B1 CsCl, (0 0 1) slab, 6.9 Å slab by SCAN -> ionization potential 6.07 eV; vs measured: CsCl (Pm-3m): ionisation energy = 7.71 eV (photoelectric threshold)
cadmium mercury zinc sulfide Cd2HgZn2S5 (space group R3m), (11-20) slab, 4.0 Å slab by r2SCAN+rVV10 -> ionization potential 6.18 eV
ordered AlP0.5As0.5 (space group Pmn21), (1 1 0) slab, 13.6 Å slab by DFT (PBE) -> ionization potential 5.30 eV
ordered Ga0.75Al0.25N (space group Cm), (0 1 0) slab, 6.3 Å slab by HSE06@PBE -> ionization potential 6.66 eV
SnSi2Ge3 (space group I-4m2), (1 0 0) slab, 6.1 Å thick hydrogen-passivated film by hybrid DFT (HSE06) -> ionization potential 4.88 eV
chromium iodide CrI3, 2D sheet by WC -> ionization potential 5.80 eV
ordered Mg0.8Cd0.2S (space group I-4m2), (1 0 0) slab, 8.1 Å slab by DFT (PBEsol) -> ionization potential 6.18 eV
SnSeS (space group Imma), (110) surface, 5.3 Å film by revPBE+D3(BJ) -> ionization potential 5.44 eV